Task: estimate the r2SCAN meta-GGA result for HfMoSn in I4mm.
Answer: absorption of a small sphere in water (400 to 700 nm) 8.7 μm²/μm³ and absorption of a small sphere in water (700 to 1350 nm) 2.6 μm²/μm³

Task: estimate the r2SCAN meta-GGA result for Hf4InAlC2 in P-6m2.
Answer: absorption of a small sphere in water (400 to 700 nm) 15 μm²/μm³ and absorption of a small sphere in water (700 to 1350 nm) 5.9 μm²/μm³

Q: What does r2SCAN meta-GGA give for Cu2NiGe in #139?
A: The absorption of a small sphere in water (400 to 700 nm) is 22 μm²/μm³ and the absorption of a small sphere in water (700 to 1350 nm) is 3.9 μm²/μm³.

Task: estimate the r2SCAN meta-GGA result for Ru6AlSi5 in #71.
Answer: absorption of a small sphere in water (400 to 700 nm) 9.6 μm²/μm³ and absorption of a small sphere in water (700 to 1350 nm) 12 μm²/μm³

Q: What does r2SCAN meta-GGA give for La15Mg4Al in #123?
A: The absorption of a small sphere in water (400 to 700 nm) is 15 μm²/μm³ and the absorption of a small sphere in water (700 to 1350 nm) is 3.6 μm²/μm³.

Q: What does r2SCAN meta-GGA give for Ca3Mg2Al4 in #12?
A: The absorption of a small sphere in water (400 to 700 nm) is 15 μm²/μm³ and the absorption of a small sphere in water (700 to 1350 nm) is 3.3 μm²/μm³.

Task: estimate the r2SCAN meta-GGA result for LaMgPd4Al2 in R-3m.
Answer: absorption of a small sphere in water (400 to 700 nm) 31 μm²/μm³ and absorption of a small sphere in water (700 to 1350 nm) 3.3 μm²/μm³

Task: estimate the r2SCAN meta-GGA result for Ba2MgAu7 in #115.
Answer: absorption of a small sphere in water (400 to 700 nm) 30 μm²/μm³ and absorption of a small sphere in water (700 to 1350 nm) 5.9 μm²/μm³